Simulation summary

compound, system, functional, remark, result
a-HfO2 with an OH site density of 6.7 sites/nm², "reaction Hf(NEtMe)4 → HfC12H32N4(H)* (in which the surface's O-H bond parts, with what it took from the surface in brackets; Hf(NEtMe)4 = tetrakis(ethylmethylamido)hafnium) at a full inhibitor layer of trimethoxy(propyl)silane (bound by Si(nPr)(OMe)3 + H* → SiC5H13O2* + CH4O; 2.5 per nm²), less one molecule per cell,, 1.19 nm² surface unit cell, gas-phase pressure of 10 Pa", transition-state theory on HSE06-D3(BJ)//r²SCAN+rVV10, "not checked against measurements; crowded by its periodic images; one patch of a glass that a learned potential made; the product can fall back, so it assumes a further step that takes 1 s; with estimated vibrations", "log10 of the site-normalised net rate (s⁻¹) at 150 °C, parallel reactions not considered -11.1; log10 of the site-normalised net rate (s⁻¹) at 250 °C, parallel reactions not considered -12.9; log10 of the site-normalised net rate (s⁻¹) at 350 °C, parallel reactions not considered -14.1"
the aqueous equilibrium [Hf(OH)4(H2O)2] + C2H8O7P2 ⇌ [Hf(C2H5O7P2)(OH)(H2O)3] + 2 H2O, "ligand, in any protonation state: 1-hydroxyethane-1,1-diphosphonate", r²SCAN-D4/SMD//B3LYP-D4 with no outer waters, "not checked against measurements, and ωB97M-V/SMD's mean absolute error on binding constants is 8.1 log units", logarithmic equilibrium constant log K at 25 °C 17.8